Within r²SCAN+rVV10, Na2Pb3ThS6 (C2/m) is found to have a heat of formation of -1.28 eV per atom.